First-principles data

formula, system, theory, result
pre-reactive complex for the protonolysis reaction BBr3 + H2O2 → BBr2OOH + HBr in the gas phase, in the singlet electronic state, ωB97X-D3(BJ), B-Br distance (bond that the reaction breaks) 1.99 Å; B-Br Mayer bond order (bond that the reaction breaks) 1.15; H-O distance (bond that the reaction breaks) 0.99 Å; H-O Mayer bond order (bond that the reaction breaks) 0.91; B-O distance (bond that the reaction forms) 1.64 Å; B-O Mayer bond order (bond that the reaction forms) 0.77
association complex formed by BBr(CH3)2 and Al(CH3)3 in the gas phase before they exchange ligands to yield B(CH3)3 and Al(CH3)2Br, in the singlet electronic state, ωB97X-D3(BJ), B-Br distance (bond that the reaction breaks) 1.98 Å; B-Br Mayer bond order (bond that the reaction breaks) 1.09; Al-C distance (bond that the reaction breaks) 1.97 Å; Al-C Mayer bond order (bond that the reaction breaks) 1.02; B-C distance (bond that the reaction forms) 3.25 Å; B-C Mayer bond order (bond that the reaction forms) 0.04